compound; symmetry; case; method; remark; result
ordered W0.5Mo0.5S1.5Se0.5; P3m1, #156; -; GFN1-xTB (tight binding); -; mean atomic volume 17.7 Å^3/atom
ordered Ga0.5Al0.5N; P3m1, #156; P3m1 ordering, 33% unlike pairs; DFT (LDA); doubtful: it includes the strain energy of another functional's geometry; formation enthalpy -1.19 eV/atom